{"formula": "CuAlSe2", "sg": "Amm2", "case": "In substituting for Al, 1 in 9", "xc": "rev-vdW-DF2", "a-axis length [Å]": 3.551, "lattice parameter b [Å]": 3.537, "length of lattice vector c [Å]": 13.14, "average distance from the impurity site to the 5 nearest atoms [Å]": 2.792, "relative change in volume per atom [%]": 1.520}
{"formula": "Ca2WMoO8", "sg": "C2", "case": "Zn substituting for Ca (site 1 of 2), 1 in 4", "xc": "DFT (PBE)", "a-axis length [Å]": 7.399, "lattice parameter b [Å]": 11.59, "length of lattice vector c [Å]": 5.224, "average distance from the impurity site to the 8 nearest atoms [Å]": 2.485, "relative change in volume per atom [%]": -1.915}
{"formula": "TaGeSi", "sg": "P3₂12", "xc": "DFT (PBE)", "a-axis length [Å]": 4.907, "length of lattice vector c [Å]": 6.711}
{"formula": "TiVO₄", "sg": "Cmmm", "xc": "DFT-LDA", "a-axis length [Å]": 6.375, "lattice parameter b [Å]": 6.436, "length of lattice vector c [Å]": 2.849}
{"formula": "C₃Si₅", "sg": "R3m", "xc": "DFT (PBE)", "a-axis length [Å]": 3.153, "length of lattice vector c [Å]": 34.71, "mass per unit volume [g/cc]": 2.941, "avg. NN distance rNN [Å]": 1.891, "shortest nearest-neighbor distance [Å]": 1.623}
{"formula": "W8PS11Se4", "sg": "P3m1", "xc": "PBE+D3(BJ)", "a-axis length [Å]": 6.392, "length of lattice vector c [Å]": 12.11}
{"formula": "cubic Laves phase Be₂Cu", "case": "Zn_Cu center, 1 out of 8", "xc": "DFT (PBE)", "a-axis length [Å]": 6.027, "average distance from the impurity site to the 16 nearest atoms [Å]": 2.547, "relative change in volume per atom [%]": 1.079}
{"formula": "ordered Mg₂Si₀.₅Ge₀.₅", "sg": "P4/mmm", "case": "Li_Mg center, 1 out of 16", "xc": "DFT (PBE)", "a-axis length [Å]": 4.507, "length of lattice vector c [Å]": 6.377, "average distance from the impurity site to the 4 nearest atoms [Å]": 2.764, "relative change in volume per atom [%]": -0.464}